Formula, System, Functional, Partial atomic charge (Hirshfeld) on Ru in product 1 [e], "N-H distance (new bond, second product) [angstrom]", Mayer bond order between the newly bonded N and H atoms in the second product, Hirshfeld charge at the N center of the second product [e]
gas-phase abstraction reaction Ru(C4H6)(PhEt) + NH2 → Ru(cyclo[C(CHCH3)CHCHCHCHCH])(CH2CHCHCH2) + NH3, PhEt: ethylbenzene, ωB97X-D3(BJ), 0.33, 1.01, 1.00, -0.33